Simulation summary

At the hybrid DFT (HSE06) level, a Si vacancy near the interface of nitrided SiO2 on Si0.75Ge0.25(110) strained to Si (8.5 Å into the Si0.75Ge0.25 from interface 1, at a site bonded to 3 Ge + 1 Si) (remark: one site in one model) shows an integrated spin density in charge state +2 of 0.00 Bohr magnetons and a minimum Si-Ge distance across the vacancy (q = +2) of 3.75 Å.